First-principles data

- nickel disilicide (P-3m1, No. 164), (0001) facet, film thickness 15.9 Å: PBE DOS near EF (about ±0.2 eV) 0.433 states/eV per atom
- YSc2InN4 (I-4m2, No. 119), Zr(Y), substitution level 1/4: PBE (remark: doubtful: it includes the strain energy of another functional's geometry) ΔE_sub -0.30 eV
- lithium tetraselenophosphate (I-42m, No. 121), (100) facet, film thickness 6.0 Å: HSE06 theoretical direct gap Eg,dir 2.897 eV
- cotunnite-type calcium hydride, Sc(Ca), substitution level 1/8: r2SCAN ΔE_sub 1.14 eV